1. BN (space group No. 216), Zn_i center: r2SCAN with HSE06 band edges (remark: a lower state may be missing; a further charge may be stable) highest stable defect charge state 2 e
2. amorphous In-Ga-Zn-O (In:Ga:Zn = 2:1:1), In atom (bonded to 6 O at 2.07 to 2.51 Å), defect-free, melt-quenched sample 1: r2SCAN (remark: such values missed their lab check, which had only other elements; a learned potential made the glass; the sign means little, as η is near 1) nuclear quadrupole interaction constant C_Q(¹¹⁵In) 224 MHz, EFG asymmetry parameter η 0.93
3. Si(111) with a full monolayer of H, one bound to each top Si atom, Mo atom (in Cl2HMoO2; bonded to 2 O, H and 2 Cl, and to Si of the surface) of reacted MoO2Cl2 (split into Cl2MoO (on H and Si) and O (on Si)), adsorption density 0.87 nm⁻²: HSE06 ΔSCF on r2SCAN+rVV10 geometries (remark: its lab check passed, but had no case like this; its calibration, in a metal, may not carry over; other products may be lower; less sure, as electrons probably drifted into a level that the hole pulls down; less sure for a transition metal in a compound) Mo 3d5/2 binding energy (referenced to the vacuum level of the adsorbate-free surface, calibrated to one measured line) 235.10 eV
4. L12 Al3Sc (space group No. 221), Cu_Sc center: PBEsol (remark: not checked against measurements) lowest principal elastic dipole moment (positive sign: defect expands the lattice) -2.3 eV, P2, elastic dipole tensor eigenvalue with P1 ≤ P2 ≤ P3 (positive for expansion) -2.3 eV, highest principal component of the elastic dipole tensor, P_max (positive for expansion of the host) -1.1 eV
5. nitrogen substituting for oxygen in amorphous indium gallium zinc oxide (In:Ga:Zn = 1:2:1), fourfold-coordinated O site, originally 1.88 Å from Ga, 2.03 and 2.12 Å from two Zn, 2.32 Å from In: HSE06 (relaxed in HSE06) (remark: a learned potential made the glass; not checked against measurements, and a related check on crystals missed; one site in one model) effective U of the defect -0.48 eV
6. tetragonal (P42/nmc) HfO2 with Ca on 3.12% of the cation sites and compensating vacancies on 1.56% of the O sites, clamped to the polar phase's (111) plane at -3% biaxial strain, in its own lowest orientation, one quasi-random Hf31CaO63 cell: r2SCAN (remark: not checked against measurements; the tetragonal cell is distorted, and is tetragonal only on average) pseudocubic lattice parameter, shortest axis 5.122 Å, intermediate pseudocubic lattice parameter 5.124 Å, longest pseudocubic lattice parameter 5.268 Å
7. SiO2(101) (α-cristobalite, 4.9 single silanols/nm²), band of the O-H stretch of OH bonded to Hf and Zr (one mode per cell) at the reacting site after the step Hf-O-H* + ZrCl4 → Hf-O-ZrCl3* + HCl (earlier: HfCl4 binds at O-H and loses Cl as HCl, then H2O replaces the grafted group's Cl with OH, releasing HCl (three times)), supercell cross-section 1.6 nm²: rev-vdW-DF2 (remark: the product may have lower forms) bond length averaged over the stretching bonds 0.973 Å
8. the gas-phase dissociative electron attachment e⁻ + Cr(acac)3 → Cr(acac)2⁻ + acac, acac: acetylacetonato: ωB97M-V//ωB97X-D3(BJ) (remark: not checked against measurements; spin-contaminated) 0 K thermochemical threshold energy 3.16 eV
9. gaseous TaCl5(NMe3)⁻, doublet, anion of: pentachloro(trimethylamine)tantalum: ωB97X-D3(BJ) stockholder (Hirshfeld) charge on Ta 0.41 e, lowest net atomic charge on Cl from Hirshfeld population analysis -0.31 e, Hirshfeld charge of the most positive chlorine atom -0.24 e, Hirshfeld charge on the trimethylamine ligand 0.01 e, Hirshfeld Nα − Nβ for the Ta atom 0.78, minimum Cl atomic spin population (Hirshfeld) 0.00
10. bare (010) surface of β-Ga2O3, 1.37 nm^2 surface supercell: HSE06-D3(BJ)//r2SCAN+rVV10 (remark: the surface is metastable, as it has a lower form) HOMO level of the slab relative to vacuum -7.19 eV, E_LUMO − E_vac of the slab -4.08 eV
11. gas-phase ion-pair formation e⁻ + Te(NHMe)2 → Te(NHMe)⁻ + NHMe⁺ (rearranged) + e⁻: B2GP-PLYP-D3(BJ)//ωB97X-D3(BJ) (remark: not checked against measurements) 0 K thermochemical threshold energy 6.46 eV
12. monoclinic HfO2 (space group No. 14), V_Hf center, charge +1, spin 1/2, about C1 symmetry, nucleus: O with 3 Hf at 2.04 to 2.10 Å, 2.82 Å from the atom with the most spin: HSE06 (remark: a lower, rearranged state exists; the state is in doubt; the sign means little, as η is near 1) quadrupolar coupling constant χ of oxygen-17 0.94 MHz, EFG asymmetry parameter η 0.92
13. SiH4 adsorbed on Si-terminated tetragonal MoSi2(112) precovered with 7.3 O per nm², 1.24 nm² cell: RPBE//rev-vdW-DF2 (remark: the same calculation in rev-vdW-DF2 missed its lab check on clean surfaces; the surface itself rearranges; the layer rearranges into a lower form than its reference; the layer has a lower arrangement that the search missed; may include a further rebuilding of the surface) adsorption energy E_ads (negative = bound) 0.09 eV, adsorption energy difference from the bare surface (positive if weaker) -0.01 eV
14. baddeleyite (ZrO2), In_i center, lowest-energy structure on the migration pathway: HSE06 (remark: a rival form or path lies close; not checked against measurements) minimum principal component of the elastic dipole tensor, charge state +1, Fermi level at the valence band maximum (positive for expansion) 11.5 eV, intermediate principal value of the elastic dipole tensor (positive = expansive) for charge state +1, Fermi level at the VBM 22.4 eV, highest principal component of the elastic dipole tensor, P_max (charge state +1, Fermi level at the valence band maximum, positive for expansion of the host) 29.0 eV
15. RuSi (space group No. 221), one C atom captured by the Si monovacancy, carbon with 1 Si and 4 Ru in its coordination shell: r2SCAN shortest carbon-silicon distance 1.81 Å, shortest carbon-ruthenium distance 2.09 Å, off-center displacement of C from the vacancy at the nearest ideal Si site 1.46 Å
16. SiH* dissociation into H* and Si* on O-covered Mo(110) (10.7 O atoms nm⁻²), cell cross-section 1.12 nm^2: rev-vdW-DF2 (remark: not checked against measurements; the layer rearranges into a lower form than its reference; the layer has a lower arrangement that the search missed) ΔrE for separately adsorbed species 0.10 eV
17. Ge(100)-p(2×2) (clean, buckled dimers), F atom (bonded to Ge of the surface; one of 3 alike) of reacted ClF3 (split into Cl (on Ge) and 3 × F (on Ge)), adsorption density 0.78 nm⁻²: r2SCAN on r2SCAN+rVV10 geometries (remark: other products may be lower) atoms-in-molecules (AIM) charge on F in the ground state -0.70 e, Bader charge of F with the core hole (hole charge included) 0.01 e, number of electrons gained by the adsorbate on core-hole formation from Bader analysis, which overestimates the charge transfer 0.24, peak-to-peak variation of the initial-state fluorine 1s shift among like atoms 0.07 eV
18. gas-phase dissociative electron attachment e⁻ + SiH3(dmp) → SiH2(dmp)⁻ + H, dmp: 3-dimethylaminopropyl: ωB97M-V//ωB97X-D3(BJ) (remark: not checked against measurements) 0 K thermochemical threshold energy 2.67 eV
19. YCu2Si2 (space group No. 139): RPBE (remark: not checked against measurements) aa component of the squared intraband plasma frequency, (ħω_p,aa)² 23.3 eV², squared Drude plasma frequency (ħω_p)² along c 23.4 eV²
20. Si vacancy near the interface of SiO2 on the polar faces of 4H-SiC (model 4), 4H-SiC(000-1)/SiO2, C face, interface 2, 3.8 Å inside the SiC, site coordination 4 C: HSE06 (remark: one site in one model; a metastable level; the defect moves or rebonds away from this site; this method missed its lab check) trap energy ET − EV for the +1/-1 transition, with EV of 4H-SiC 2.04 eV
21. the gas-phase oxidative addition Pt(CH3)2(cod) + HI → PtH(CH3)2(cod)I, cod: 1,5-cyclooctadiene: transition-state theory with Eckart tunneling on PW6B95-D3(BJ)//ωB97X-D3(BJ) (remark: the same calculation in ωB97M-V missed its lab check on rates; may be far slower at low pressure) log10(k∞/cm³ molecule⁻¹ s⁻¹) at 100 °C -20.4, log10(k∞/cm³ molecule⁻¹ s⁻¹) at 200 °C -19.0, log10(k∞/cm³ molecule⁻¹ s⁻¹) at 300 °C -18.2, log10(k∞/cm³ molecule⁻¹ s⁻¹) at 400 °C -17.5
22. SiF(CH3)2 on Pt(111): r2SCAN+rVV10//rev-vdW-DF2 (remark: the same calculation in rev-vdW-DF2 missed its lab check) formation energy relative to CH4(g), SiH4(g), HF(g) and H2(g) -2.67 eV
23. clean (0001) facet of Ru, reaction Hf(OtBu)4 → C16H35HfO4* + H* (by C-H scission; Hf(OtBu)4 = tetrakis(tert-butoxo)hafnium) at a full inhibitor layer of (dimethylamino)trimethylsilane (bound by SiMe3(NMe2) → SiC5H14N* + ½ H2; 1.9 per nm²), less one molecule per cell,, 1.57 nm² periodic slab, gas held at 10 Pa: transition-state theory on rev-vdW-DF2//r2SCAN+rVV10 (remark: not checked against measurements; an unconfirmed saddle; assumes that the H is carried off; the inhibitors move aside, over an unknown barrier; with estimated vibrations) log10 of the net turnover frequency in s⁻¹ at 150 °C, neglecting competing reactions 0.3, log10 of the net turnover frequency in s⁻¹ at 250 °C, neglecting competing reactions -0.9, log10 of the net turnover frequency in s⁻¹ at 350 °C, neglecting competing reactions -1.6
24. gaseous Sn(OMe)4, name: tetramethoxotin: binary-encounter-Bethe (BEB) theory on Hartree-Fock orbitals with an ωB97M-V threshold (remark: not checked against measurements) total ionization cross section at an incident electron energy of 12 eV 0.497 Å², total ionization cross section at an incident electron energy of 15 eV 1.99 Å², total ionization cross section at an incident electron energy of 20 eV 5.70 Å², total ionization cross section at an incident electron energy of 30 eV 12.2 Å², total ionization cross section at an incident electron energy of 50 eV 18.3 Å², total ionization cross section at an incident electron energy of 70 eV 20.1 Å²
25. amorphous Si3N4 with 4.3 NH2 and 4.3 NH per nm², tetrakis(dimethylamido)hafnium adsorbed on a full inhibitor layer of acetic acid (bound by AcOH + NH2* → C2H3O2* + NH3; 4.3 per nm²), 1.16 nm² cell, gas at 10 Pa: transition-state theory on ωB97M-V//r2SCAN+rVV10 (remark: not checked against measurements; one patch of a glass that a learned potential made; the slab has a lower form; with estimated vibrations) log10 θeq of the intact molecule at 250 °C, neglecting reactions -6.6
26. HCl-covered hydroxylated anatase TiO2(001) (terminal OH density 4.7 nm⁻², HCl coverage 3.1 nm⁻²), 1.28 nm^2 surface supercell: r2SCAN+rVV10 (remark: from a provisional projection) average Cl–Ti ICOHP of added Cl bonded to 1 Ti -2.95 eV, mean Cl-Ti bond order (ICOBI) for added Cl bonded to 1 Ti 0.56
27. wurtzite CdS (space group No. 186), Ge_S center: r2SCAN+rVV10 net atomic charge of Ge from Bader analysis, defect charge state +4 0.90 e, net atomic charge of Ge from Bader analysis, defect charge state +2 0.51 e, net atomic charge of Ge from Bader analysis, defect charge state +1 -0.17 e, net atomic charge of Ge from Bader analysis, defect charge state 0 -0.33 e, net atomic charge of Ge from Bader analysis, defect charge state -1 -0.45 e
28. NiSi (space group Pnma), free-standing 1.34 nm thick (010) film, 8 atomic layers: r2SCAN (remark: not checked against measurements) E − E_bulk per atom at 0 K 0.224 eV/atom, effective surface energy γ_eff at 0 K (excess energy per nominal area) 2.02 J/m^2
29. NH3-mediated hydrolysis of the Si–Cl bond on halogen-etched silicon in aqueous media (cluster model: Si(SiH3)3–Cl), plus 3 explicit H2O, etchant conc. 1 M, proceeding associatively: ωB97M-V/SMD//B3LYP-D4 (remark: this method missed its lab check; the change with temperature is unreliable; rough, as its top isn't a saddle) ΔG‡ at 80 °C (maximum rise in G from the reactants or any prior minimum) 39.5 kJ mol⁻¹, log₁₀(k_TST/s⁻¹) per bond (80 °C, [etchant] = 1 M) 7.0
30. a-HfO2/a-InGaZnO4 stack, In atom (bonded to 4 O at 2.01 to 2.18 Å; 2.4 Å from the defect's centre; 1.5 Å into the amorphous InGaZnO4 from the interface) at an O vacancy with added F (charge +1; 2.6 Å into the amorphous InGaZnO4 from the interface) in a stack: PBEsol ΔSCF on HSE06 geometries (remark: atoms' shifts narrowly missed their lab check; one small model of the interface; includes a wider rearrangement of the stack) In 3d binding energy shift relative to the average inside the defect-free amorphous InGaZnO4 0.19 eV, initial-state contribution to the In 3d core-level shift relative to the mean line position inside defect-free amorphous InGaZnO4 0.13 eV, screening contribution to the In 3d binding-energy shift with respect to the average inside the a-InGaZnO4 without the defect 0.06 eV
31. single Ni atom on a free-standing 1H-MoS2 sheet one layer thick, with one S vacancy on its upper face, stretched 6% biaxially, adsorption site on approach from below: r2SCAN+rVV10 Ni Bader charge 0.26 e, Hirshfeld magnetic moment of Ni 0.08 μB, net spin magnetization 2 μB, distance of closest approach between Ni and S atoms 2.08 Å, distance of closest approach between Ni and Mo atoms 2.58 Å
32. orthorhombic (Pca2_1) Hf0.5Zr0.5O2(001) ferroelectric capacitor with W(110) electrodes at zero bias, 8 cation planes thick, ordered alloy, bcc W strained to fit the film, abrupt single-domain model, polarization counted from cubic fluorite, with 1/2 O removed for each outermost cation at its top interface, polarized toward the top interface: RPBE on r2SCAN+rVV10 geometries (remark: not checked against measurements) out-of-plane internal field E_int in the film (positive if parallel to the polarization) -2.5 MV/cm